Computed values

hybrid DFT (HSE06) run on TaIrSi (tantalum iridium silicide) (space group F-43m) finished: calculated max. energy gap near EF = 1.451 eV, calculated energy separation between the highest filled and lowest empty states = 1.451 eV